DFT results

PBEsol run on Cs2LiAlH6 (#225) finished: lowest optical phonon frequency at Γ (imaginary shown as negative) = 88.85 cm^-1, average electronic part of the relative permittivity = 4.150, photon energy at which the absorption coefficient reaches 10 μm⁻¹ = 4.117 eV, reflectivity at 589 nm = 14.26 %, refractive index at a wavelength of 589 nm = 2.214, extinction coefficient k at 589 nm = 0.000
HSE06 run on ScCuO3 (Pbcm), on the lattice of YCuO3 finished: photon energy at which the absorption coefficient reaches 10 μm⁻¹ = 2.699 eV, reflectivity at 589 nm = 23.99 %, refractive index at a wavelength of 589 nm = 2.920, extinction coefficient k at 589 nm = 0.000, refractive index at a wavelength of 193 nm = 2.170, extinction coefficient k at 193 nm = 0.846